SiO2 (P-4) was studied in PBEsol, where its largest transverse coefficient e31,f of a clamped film equals 0.03 C/m² and its largest harvesting figure e31,f²/ε equals 0.0 GPa.